Simulation summary

When Si on Hf's site near the interface of monoclinic HfO2(001) on amorphous SiO2 (m-HfO2, 5.8 Å from interface 1, 7×O coordination) is calculated with DFT (r2SCAN) (remark: one site in one model; a metastable level in HSE06; its depth differs with its charge; the same calculation in HSE06 missed its lab check), the height of the +1/0 charge-state transition level above the valence band maximum of monoclinic HfO2 is 0.16 eV.